| crystal | space group | method | E_f [eV atom⁻¹] |
|---|---|---|---|
| triclinic TlNa3SiO4 | P-1 | r²SCAN | -2.05 |
| Nb4O5I10 | P2 | HSE06+D3 | -1.25 |